Calculated properties

| formula | space group | method | result |
|---|---|---|---|
| Hf2Br3Cl3 | Cm | DFT-HSE06 | calculated VBM–CBM gap 1.05 eV |
| SSbU | P4/nmm, No. 129 | DFT-PBE | formation energy -0.91 eV per atom |